Compound, Symmetry, Case, Theory, Result
triclinic Ba2 Se5 Sr2 Te3 Ti2, "P1, No. 1", -, DFT-r2SCAN, highest zone-centre vibration of the computed cell 369.5 cm⁻¹
Cs2SiP2, Ibam, on the lattice of Cs2GeP2, DFT-r2SCAN, lowest optical phonon at the zone centre (negative if imaginary) 38.46 cm⁻¹; mean electronic relative permittivity 5.076; long-wavelength refractive index (mean over directions) 2.253